- SnTi₄Se₈ (R3̄m): Meep, on r2SCAN+rVV10 wire-grid extinction ratio at 365 nm 22.3 dB, wire-grid transmittance at 365 nm 68 %
- AlCu₄La (Cmmm): Meep, on r2SCAN wire-grid extinction ratio at 365 nm 21.0 dB, wire-grid transmittance at 365 nm 64 %
- L12 Pt₃Y: Meep, on r2SCAN wire-grid extinction ratio at 365 nm 29.7 dB, wire-grid transmittance at 365 nm 68 %
- VY₃O₆ (R3̄): Meep, on r2SCAN+U with the gap of HSE06 wire-grid extinction ratio at 365 nm 0.2 dB, wire-grid transmittance at 365 nm 95 %
- Dy2Ru3Ga9 (Cmcm): Meep, on r2SCAN wire-grid extinction ratio at 365 nm 39.4 dB, wire-grid transmittance at 365 nm 63 %
- YCuAl (P-62m): Meep, on r2SCAN wire-grid extinction ratio at 365 nm 26.0 dB, wire-grid transmittance at 365 nm 66 %
- PbTe2 (P-3m1): Meep, on r2SCAN wire-grid extinction ratio at 365 nm 19.4 dB, wire-grid transmittance at 365 nm 67 %
- chalcopyrite CuBS₂: Meep, on r2SCAN with the gap of HSE06 wire-grid extinction ratio at 365 nm 1.2 dB, wire-grid transmittance at 365 nm 95 %
- cubic Ag₂O (Pn3̄m): Meep, on r2SCAN with the gap of HSE06 wire-grid extinction ratio at 365 nm 3.0 dB, wire-grid transmittance at 365 nm 92 %
- CrTiO₈S (P3): Meep, on r2SCAN+U with the gap of HSE06 wire-grid extinction ratio at 365 nm 2.3 dB, wire-grid transmittance at 365 nm 92 %
- Sc₅Sb₄S (I4/mmm): Meep, on r2SCAN wire-grid extinction ratio at 365 nm 26.7 dB, wire-grid transmittance at 365 nm 65 %
- La5Te4Br (R-3m): Meep, on r2SCAN+rVV10 wire-grid extinction ratio at 365 nm 5.1 dB, wire-grid transmittance at 365 nm 83 %